DFT results

[DFT (r2SCAN)] W2TiAl in P42/mmc: phonon-limited basal-plane resistivity at 300 K = 126.3 micro-ohm cm, ρ_c (phonon-limited, 300 K) = 44.97 micro-ohm cm, λ_ep = 1.088, electronic MFP λ_e (T = 300 K) = 1.546 nm
[DFT (r2SCAN)] hexagonal ScTiB₄ (scandium titanium boride) in P6/mmm, (2,2) superlattice: phonon-limited basal-plane resistivity at 300 K = 9.581 micro-ohm cm, ρ_c (phonon-limited, 300 K) = 18.02 micro-ohm cm, λ_ep = 0.272, electronic MFP λ_e (T = 300 K) = 15.38 nm
[DFT (PBEsol)] MgCuGa in P-62m, on the lattice of MgCuAl: phonon-limited basal-plane resistivity at 300 K = 13.13 micro-ohm cm, ρ_c (phonon-limited, 300 K) = 8.701 micro-ohm cm, λ_ep = 0.476, electronic MFP λ_e (T = 300 K) = 9.770 nm
[DFT (PBEsol)] tetragonal copper monoxide in P4₂/mmc: phonon-limited basal-plane resistivity at 300 K = 42.84 micro-ohm cm, ρ_c (phonon-limited, 300 K) = 22.32 micro-ohm cm, λ_ep = 0.422, electronic MFP λ_e (T = 300 K) = 3.794 nm
[DFT (r2SCAN)] Ca2Cu3Sb in R-3m, on the lattice of Ca2Pd3Sb (remark: doubtful): phonon-limited basal-plane resistivity at 300 K = 80.96 micro-ohm cm, ρ_c (phonon-limited, 300 K) = 43.14 micro-ohm cm, λ_ep = 0.872, electronic MFP λ_e (T = 300 K) = 2.800 nm
[DFT (r2SCAN)] rhombohedral intermetallic Nb₃Mo₄ in R3m: phonon-limited basal-plane resistivity at 300 K = 6.010 micro-ohm cm, ρ_c (phonon-limited, 300 K) = 6.762 micro-ohm cm, λ_ep = 0.276, electronic MFP λ_e (T = 300 K) = 14.84 nm
[DFT (r2SCAN)] Ta2Ru in I4/mmm: phonon-limited basal-plane resistivity at 300 K = 38.75 micro-ohm cm, ρ_c (phonon-limited, 300 K) = 59.04 micro-ohm cm, λ_ep = 1.577, electronic MFP λ_e (T = 300 K) = 3.569 nm
[DFT (PBEsol)] CaPtAuIn in R3m, on the lattice of SrPtAuIn: phonon-limited basal-plane resistivity at 300 K = 18.11 micro-ohm cm, ρ_c (phonon-limited, 300 K) = 79.45 micro-ohm cm, λ_ep = 0.759, electronic MFP λ_e (T = 300 K) = 5.202 nm
[DFT (r2SCAN)] tetragonal intermetallic Pt₃Au in P4/mmm: phonon-limited basal-plane resistivity at 300 K = 13.37 micro-ohm cm, ρ_c (phonon-limited, 300 K) = 16.47 micro-ohm cm, λ_ep = 0.549, electronic MFP λ_e (T = 300 K) = 6.108 nm
[DFT (r2SCAN)] tetragonal Zr₂NiSi₂ (zirconium nickel silicide) in P4/mbm: phonon-limited basal-plane resistivity at 300 K = 51.95 micro-ohm cm, ρ_c (phonon-limited, 300 K) = 58.04 micro-ohm cm, λ_ep = 0.308, electronic MFP λ_e (T = 300 K) = 5.709 nm
[DFT (PBEsol)] hexagonal ZrTaB₄ (zirconium tantalum boride) in P6/mmm, (2,2) superlattice: phonon-limited basal-plane resistivity at 300 K = 7.489 micro-ohm cm, ρ_c (phonon-limited, 300 K) = 16.20 micro-ohm cm, λ_ep = 0.321, electronic MFP λ_e (T = 300 K) = 14.77 nm
[DFT (r2SCAN)] tetragonal LaYH₄ (lanthanum yttrium hydride) in P4/nmm, (2,2) superlattice: phonon-limited basal-plane resistivity at 300 K = 20.81 micro-ohm cm, ρ_c (phonon-limited, 300 K) = 26.77 micro-ohm cm, λ_ep = 0.304, electronic MFP λ_e (T = 300 K) = 7.895 nm
[DFT (PBEsol)] tetragonal intermetallic Pd₂ZnAl in P4/mmm, at the lattice parameters of Pd₂AuAl: phonon-limited basal-plane resistivity at 300 K = 15.16 micro-ohm cm, ρ_c (phonon-limited, 300 K) = 8.729 micro-ohm cm, λ_ep = 0.583, electronic MFP λ_e (T = 300 K) = 10.87 nm
[DFT (r2SCAN)] CaPdGa2Ge in I4mm: phonon-limited basal-plane resistivity at 300 K = 14.91 micro-ohm cm, ρ_c (phonon-limited, 300 K) = 27.35 micro-ohm cm, λ_ep = 0.419, electronic MFP λ_e (T = 300 K) = 8.940 nm
[DFT (r2SCAN)] tetragonal SrCu₂Si₂ (strontium copper silicide) in I4/mmm: phonon-limited basal-plane resistivity at 300 K = 11.80 micro-ohm cm, ρ_c (phonon-limited, 300 K) = 7.779 micro-ohm cm, λ_ep = 0.298, electronic MFP λ_e (T = 300 K) = 12.71 nm
[DFT (PBEsol)] trigonal Si₅C in P3m1 (remark: doubtful): phonon-limited basal-plane resistivity at 300 K = 72.05 micro-ohm cm, ρ_c (phonon-limited, 300 K) = 159.5 micro-ohm cm, λ_ep = 0.350, electronic MFP λ_e (T = 300 K) = 6.473 nm
[DFT (r2SCAN)] tetragonal CaNi₂As₂ (calcium nickel arsenide) in I4/mmm: phonon-limited basal-plane resistivity at 300 K = 30.96 micro-ohm cm, ρ_c (phonon-limited, 300 K) = 16.12 micro-ohm cm, λ_ep = 0.469, electronic MFP λ_e (T = 300 K) = 5.647 nm
[DFT (r2SCAN)] Zn2Al3 in R-3m: phonon-limited basal-plane resistivity at 300 K = 4.948 micro-ohm cm, ρ_c (phonon-limited, 300 K) = 4.611 micro-ohm cm, λ_ep = 0.489, electronic MFP λ_e (T = 300 K) = 14.93 nm
[DFT (r2SCAN)] LuCo2BGe in I4mm: phonon-limited basal-plane resistivity at 300 K = 19.17 micro-ohm cm, ρ_c (phonon-limited, 300 K) = 7.991 micro-ohm cm, λ_ep = 0.262, electronic MFP λ_e (T = 300 K) = 9.527 nm
[DFT (PBEsol)] Li2B in R-3m: phonon-limited basal-plane resistivity at 300 K = 9.681 micro-ohm cm, ρ_c (phonon-limited, 300 K) = 39.26 micro-ohm cm, λ_ep = 0.337, electronic MFP λ_e (T = 300 K) = 11.63 nm
[DFT (r2SCAN)] Zr5C2N3 in P-6m2, on the lattice of Nb5C2N3: phonon-limited basal-plane resistivity at 300 K = 52.34 micro-ohm cm, ρ_c (phonon-limited, 300 K) = 24.39 micro-ohm cm, λ_ep = 0.620, electronic MFP λ_e (T = 300 K) = 4.055 nm
[DFT (PBEsol)] cubic Sc₆Ga₂N (scandium gallium nitride) in Fm3̄m, -0.5% biaxial strain parallel to (001): phonon-limited basal-plane resistivity at 300 K = 49.51 micro-ohm cm, ρ_c (phonon-limited, 300 K) = 49.48 micro-ohm cm, λ_ep = 0.272, electronic MFP λ_e (T = 300 K) = 4.997 nm
[DFT (r2SCAN)] trigonal HfV₃Ga₂C₂ (hafnium vanadium gallium carbide) in P3m1: phonon-limited basal-plane resistivity at 300 K = 40.38 micro-ohm cm, ρ_c (phonon-limited, 300 K) = 69.55 micro-ohm cm, λ_ep = 0.398, electronic MFP λ_e (T = 300 K) = 4.227 nm
[DFT (r2SCAN)] tetragonal YCo₂BSi in I4mm, at the lattice parameters of ScCo₂BSi: phonon-limited basal-plane resistivity at 300 K = 12.52 micro-ohm cm, ρ_c (phonon-limited, 300 K) = 5.455 micro-ohm cm, λ_ep = 0.211, electronic MFP λ_e (T = 300 K) = 13.88 nm